First-principles data

According to r2SCAN meta-GGA, rubidium sodium calcium fluoride (Rb2NaCaF6) [Fm-3m, no. 225] has a density of 3.336 g/cm³, a mean distance to the nearest neighbour of 2.393 Å, a lattice constant a of 8.849 Å and a mean distance from the Ca site to its 6 nearest neighbours of 2.208 Å. According to DFT (PBEsol), double perovskite MgLa2GeO6 has a density of 6.722 g/cm³, a mean distance to the nearest neighbour of 2.015 Å, a lattice constant a of 5.512 Å, a lattice constant c of 13.26 Å and a mean distance from the La site to its 3 nearest neighbours of 2.414 Å. According to DFT (PBEsol), cadmium chloride (CdCl3) [C2, no. 5] has a density of 2.818 g/cm³, a mean distance to the nearest neighbour of 2.392 Å, a lattice constant a of 11.84 Å, a lattice constant b of 6.094 Å, a lattice constant c of 8.701 Å and a β of the conventional cell of 124.8 °. At the r2SCAN meta-GGA level, nickel metasilicate [R3c, no. 161] shows a density of 5.327 g/cm³, a mean distance to the nearest neighbour of 1.802 Å, a lattice constant a of 4.811 Å, a lattice constant c of 12.58 Å and a mean distance from the Si site to its 6 nearest neighbours of 1.819 Å. According to HSE06 hybrid DFT, Cu8Se3O [F-43m, no. 216] has a density of 4.967 g/cm³, a mean distance to the nearest neighbour of 2.099 Å, a lattice constant a of 10.06 Å, a mean distance from O to its 4 nearest neighbours of 1.942 Å and a mean distance from Se to its 4 nearest neighbours of 2.257 Å. According to HSE06 hybrid DFT, HgAlSI [P3m1] has a density of 4.921 g/cm³, a mean distance to the nearest neighbour of 2.732 Å, a lattice constant a of 3.767 Å, a lattice constant c of 10.62 Å and a mean distance from the S site to its 3 nearest neighbours of 2.358 Å. At the r2SCAN meta-GGA level, sodium cobalt oxide (Na2CoO2) [R-3m, no. 166] shows a density of 3.126 g/cm³, a mean distance to the nearest neighbour of 2.148 Å, a lattice constant a of 3.104 Å, a lattice constant c of 26.15 Å and a mean distance from the Co site to its 6 nearest neighbours of 2.103 Å. At the r2SCAN+D3(BJ) level, Sn3SiS4Te4 [P1, no. 1] shows a density of 4.375 g/cm³, a mean distance to the nearest neighbour of 2.424 Å, a lattice constant a of 7.085 Å, a lattice constant b of 7.557 Å, a lattice constant c of 8.048 Å and a mean distance from Si to its 2 nearest neighbours of 2.141 Å. At the r2SCAN meta-GGA level, SrCaCuGa [R3m] shows a density of 3.513 g/cm³, a mean distance to the nearest neighbour of 2.831 Å, a lattice constant a of 4.335 Å, a lattice constant c of 22.74 Å and a mean distance from the Cu site to its 3 nearest neighbours of 2.503 Å. According to HSE06 hybrid DFT, NaLi3Be2Te4 [Cm] has a density of 4.132 g/cm³, a mean distance to the nearest neighbour of 2.646 Å, a lattice constant a of 13.24 Å, a lattice constant b of 6.120 Å, a lattice constant c of 6.464 Å and a β of the conventional cell of 118.6 °. According to r2SCAN meta-GGA, calcium lanthanum nitride (CaLaN4) [C2, no. 5] has a density of 4.666 g/cm³, a mean distance to the nearest neighbour of 1.621 Å, a lattice constant a of 6.519 Å, a lattice constant b of 4.056 Å, a lattice constant c of 6.503 Å and a β of the conventional cell of 103.4 °. According to r2SCAN meta-GGA, MgSnPAs [I212121] has a density of 3.932 g/cm³, a mean distance to the nearest neighbour of 2.557 Å, a lattice constant a of 5.955 Å, a lattice constant b of 6.027 Å, a lattice constant c of 11.72 Å and a mean distance from the Mg site to its 4 nearest neighbours of 2.583 Å. According to r2SCAN meta-GGA, ordered Sc0.5In0.5N [P-4m2, no. 115] has a density of 5.200 g/cm³, a mean distance to the nearest neighbour of 2.118 Å, a mean distance from In to its 4 nearest neighbours of 2.172 Å and a mean distance from Sc to its 4 nearest neighbours of 2.101 Å. According to r2SCAN meta-GGA, strontium lutetium cobalt germanide (SrLuCo4Ge4) [Cmmm, no. 65] has a density of 8.192 g/cm³, a mean distance to the nearest neighbour of 2.471 Å, a lattice constant a of 5.588 Å, a lattice constant b of 10.22 Å, a lattice constant c of 5.601 Å and a mean distance from Lu to its 16 nearest neighbours of 3.159 Å. At the r2SCAN meta-GGA level, Ti2CuPtGa2 [P-6m2] shows a density of 9.215 g/cm³, a mean distance to the nearest neighbour of 2.581 Å, a lattice constant a of 4.299 Å, a lattice constant c of 5.559 Å and a mean distance from the Cu site to its 11 nearest neighbours of 2.734 Å. At the HSE06 hybrid DFT level, indium(I) tetrafluoroborate [I-42m, no. 121] shows a density of 3.022 g/cm³, a mean distance to the nearest neighbour of 1.652 Å, a lattice constant a of 5.535 Å, a lattice constant c of 7.232 Å and a mean distance from the In site to its 8 nearest neighbours of 2.956 Å. At the HSE06 hybrid DFT level, BaCa2Zn3O3S3 [R3, no. 146] shows a density of 4.147 g/cm³, a mean distance to the nearest neighbour of 2.131 Å, a lattice constant a of 6.632 Å, a lattice constant c of 17.59 Å, a mean distance from Ba to its 3 nearest neighbours of 2.550 Å and a mean distance from Ca to its 3 nearest neighbours of 2.261 Å. At the r2SCAN meta-GGA level, Ruddlesden-Popper barium orthoplumbate shows a density of 7.293 g/cm³, a mean distance to the nearest neighbour of 2.275 Å, a lattice constant a of 4.328 Å, a lattice constant c of 13.27 Å and a mean distance from the Pb site to its 6 nearest neighbours of 2.162 Å. Experimentally, it has a density of 7.34 g/cm³ (tetragonal) and a = 4.305, c = 13.273 Å (K2MgF4 type). At the r2SCAN meta-GGA level, silver tantalum selenide (Ag3TaSe4) [P-43m, no. 215] shows a density of 5.632 g/cm³, a mean distance to the nearest neighbour of 2.528 Å, a lattice constant a of 6.231 Å and a mean distance from the Ta site to its 4 nearest neighbours of 2.467 Å. At the DFT (PBEsol) level, beryllium cadmium telluride (BeCd2Te3) [Cc, no. 9] shows a density of 5.797 g/cm³, a mean distance to the nearest neighbour of 2.557 Å, a lattice constant a of 7.538 Å, a lattice constant b of 13.20 Å, a lattice constant c of 7.490 Å and a β of the conventional cell of 108.6 °. According to r2SCAN meta-GGA, LiNaMoO4 [I-4] has a density of 2.823 g/cm³, a mean distance to the nearest neighbour of 1.879 Å, a lattice constant a of 5.225 Å, a lattice constant c of 8.180 Å and a mean distance from the Na site to its 4 nearest neighbours of 2.331 Å. At the r2SCAN+D3(BJ) level, Zr2PtSe3STe2 [Cm] shows a density of 6.581 g/cm³, a mean distance to the nearest neighbour of 2.587 Å, a lattice constant a of 19.02 Å, a lattice constant b of 3.811 Å, a lattice constant c of 6.281 Å and a β of the conventional cell of 91.83 °. At the DFT (PBEsol) level, PdSn [Cmcm] shows a density of 10.06 g/cm³, a mean distance to the nearest neighbour of 2.763 Å, a lattice constant a of 3.389 Å, a lattice constant b of 10.29 Å, a lattice constant c of 4.263 Å and a mean distance from the Pd site to its 9 nearest neighbours of 2.815 Å. At the r2SCAN meta-GGA level, GaAl4As3P2 [R3m, no. 160] shows a density of 3.524 g/cm³, a mean distance to the nearest neighbour of 2.403 Å, a lattice constant a of 3.955 Å, a lattice constant c of 48.45 Å and a mean distance from the P site to its 4 nearest neighbours of 2.396 Å. At the r2SCAN meta-GGA level, InAl2P2As [I-4m2, no. 119] shows a density of 3.695 g/cm³, a mean distance to the nearest neighbour of 2.425 Å, a lattice constant a of 4.013 Å, a lattice constant c of 17.06 Å and a mean distance from the In site to its 4 nearest neighbours of 2.537 Å. According to r2SCAN meta-GGA, strontium silver phosphide (SrAg2P4) [I4/mmm, no. 139] has a density of 4.626 g/cm³, a mean distance to the nearest neighbour of 2.460 Å, a lattice constant a of 7.265 Å, a lattice constant c of 5.811 Å and a mean distance from the Ag site to its 4 nearest neighbours of 2.525 Å. At the DFT (PBEsol) level, cesium neodymium selenide (CsNdSe2) [R-3m, no. 166] shows a density of 5.440 g/cm³, a mean distance to the nearest neighbour of 3.095 Å, a lattice constant a of 4.321 Å, a lattice constant c of 24.64 Å and a mean distance from the Se site to its 3 nearest neighbours of 2.935 Å. According to r2SCAN meta-GGA, lithium iridium oxide (Li4IrO4) [C2/m, no. 12] (remark: not the ground state) has a density of 4.333 g/cm³, a mean distance to the nearest neighbour of 1.915 Å, a lattice constant a of 8.215 Å, a lattice constant b of 5.422 Å, a lattice constant c of 5.239 Å and a β of the conventional cell of 111.1 °. At the r2SCAN meta-GGA level, Sc2BiAsO6 [R3m, no. 160] shows a density of 5.307 g/cm³, a mean distance to the nearest neighbour of 1.942 Å, a lattice constant a of 5.810 Å, a lattice constant c of 15.09 Å and a mean distance from the Bi site to its 3 nearest neighbours of 2.128 Å. At the r2SCAN+D3(BJ) level, PtS2 [P63mc] shows a density of 7.483 g/cm³, a mean distance to the nearest neighbour of 2.385 Å, a lattice constant a of 3.537 Å, a lattice constant c of 10.62 Å and a mean distance from the Pt site to its 6 nearest neighbours of 2.386 Å. Measurements on PtS2 (P-3m1) find a density of 7.66 g/cm³ (298 K). According to r2SCAN+rVV10, GaSb3Se3Te3 [Pm, no. 6] has a density of 6.080 g/cm³, a mean distance to the nearest neighbour of 2.739 Å, a lattice constant a of 7.092 Å, a lattice constant b of 4.046 Å, a lattice constant c of 10.21 Å and a β of the conventional cell of 100.5 °. According to r2SCAN meta-GGA, scandium gallium aluminum nitride (Sc2GaAl2N5) [R3m, no. 160] has a density of 4.840 g/cm³, a mean distance to the nearest neighbour of 2.119 Å, a lattice constant a of 3.023 Å, a lattice constant c of 36.90 Å and a mean distance from the Ga site to its 6 nearest neighbours of 2.125 Å.